First-principles data

MoOF4(ads) → MoOF3(ads) + F(ads) on the Mo(321) surface was studied in harmonic transition-state theory on optB88-vdW//rev-vdW-DF2 (remark: the same calculation in rev-vdW-DF2 missed its lab check on barriers; it probably has a faster way to split; no saddle, as the path falls straight to the products; further bonds break past the saddle), where its log10 k_fwd (s⁻¹) at 200 °C equals 12.8, its log10 k_fwd (s⁻¹) at 300 °C equals 12.8, its log10 k_fwd (s⁻¹) at 400 °C equals 12.9, its log10 of the reverse rate coefficient in s⁻¹ per surface site at 300 °C, for unit coverages of the reacting species equals -0.3 and its log10 of the fraction of gas-phase collisions with the surface that lead to reaction at 300 °C equals 0.0.
the reaction HCOOH* → CHOH* + O* on Ru(10-15) precovered with 1.8 (Cp) per nm² (1.69 nm² cell) was studied in harmonic transition-state theory on RPBE//rev-vdW-DF2, where its log10 k_fwd (s⁻¹) at 200 °C equals 3.1, its log10 k_fwd (s⁻¹) at 300 °C equals 4.8, its log10 k_fwd (s⁻¹) at 400 °C equals 6.0 and its log10 of the reverse rate coefficient in s⁻¹ per surface site at 300 °C, for unit coverages of the reacting species equals -2.2.
Within harmonic transition-state theory on r²SCAN+rVV10//rev-vdW-DF2, SiHCl(ads) → SiH(ads) + Cl(ads) on the Rh(100) surface (remark: the same calculation in rev-vdW-DF2 missed its lab check on barriers; the saddle is mainly another motion than the bond's breaking) is found to have a log10 k_fwd (s⁻¹) at 200 °C of 12.3, a log10 k_fwd (s⁻¹) at 300 °C of 12.3, a log10 k_fwd (s⁻¹) at 400 °C of 12.2 and a log10 of the reverse rate coefficient in s⁻¹ per surface site at 300 °C, for unit coverages of the reacting species of -0.1.
Within harmonic transition-state theory on r²SCAN+rVV10//rev-vdW-DF2, reaction of adsorbed Ir(acac) with adsorbed H to give adsorbed Ir and adsorbed Hacac on Ir(100) (Hacac: acetylacetone (enol), acac: acetylacetonate) (remark: the same calculation in rev-vdW-DF2 missed its lab check on barriers; the saddle is only one stage's, and another may be higher; DFT didn't follow the whole path) is found to have a log10 of the forward rate constant in s⁻¹ at 200 °C, per site at unit coverages of -5.7, a log10 of the forward rate constant in s⁻¹ at 300 °C, per site at unit coverages of -2.3, a log10 of the forward rate constant in s⁻¹ at 400 °C, per site at unit coverages of 0.1 and a log10 of the reverse rate coefficient in s⁻¹ per surface site at 300 °C, for unit coverages of the reacting species of 2.1.
the reaction CH2NH* → CHNH* + H* on Al-terminated NiAl(100) was studied in harmonic transition-state theory on RPBE//rev-vdW-DF2, where its log10 k_fwd (s⁻¹) at 200 °C equals 6.4, its log10 k_fwd (s⁻¹) at 300 °C equals 7.6, its log10 k_fwd (s⁻¹) at 400 °C equals 8.5, its log10 of the reverse rate coefficient in s⁻¹ per surface site at 300 °C, for unit coverages of the reacting species equals 4.9 and its log10 of the fraction of gas-phase collisions with the surface that lead to reaction at 300 °C equals 0.0.
Within harmonic transition-state theory on RPBE//rev-vdW-DF2, the reaction Al(EtCp)(CH3)2* → Al(CH3)2* + (EtCp)* on Al/Ru-terminated RuAl(110) (remark: an adsorbate's ring lies on the surface, and has nearly left its metal; further bonds break past the saddle) is found to have a log10 k_fwd (s⁻¹) at 200 °C of 13.0, a log10 k_fwd (s⁻¹) at 300 °C of 13.1 and a log10 k_fwd (s⁻¹) at 400 °C of 13.1.
scission of surface-bound CNH into surface-bound NH and a carbon adatom on Pt(111) was studied in harmonic transition-state theory on rev-vdW-DF2 (remark: this method missed its lab check on barriers; the saddle has no imaginary mode on a rigid slab; a much lower path may exist), where its log10 k_fwd (s⁻¹) at 200 °C equals -8.9, its log10 k_fwd (s⁻¹) at 300 °C equals -5.4, its log10 k_fwd (s⁻¹) at 400 °C equals -2.9 and its log10 of the reverse rate coefficient in s⁻¹ per surface site at 300 °C, for unit coverages of the reacting species equals -3.0.
Within harmonic transition-state theory on r²SCAN+rVV10//rev-vdW-DF2, the reaction Cu(iPr-amd)* → Cu(CH3CH(CH2)NC(CH3)NCH(CH3)CH3)* + H* on Al-terminated θ-CuAl2(001) precovered with 5.5 C2H5 per nm² (1.83 nm² cell, iPr-amd: N,N'-diisopropylacetamidinate) (remark: the same calculation in rev-vdW-DF2 missed its lab check on clean surfaces' barriers; the surface itself rearranges; the layer rearranges into a higher form than its reference, and a lower one may exist; an adsorbed state may be short-lived; may be too fast, as any rise to the separated fragments isn't counted) is found to have a log10 k_fwd (s⁻¹) at 200 °C of -6.1, a log10 k_fwd (s⁻¹) at 300 °C of -2.9 and a log10 k_fwd (s⁻¹) at 400 °C of -0.6.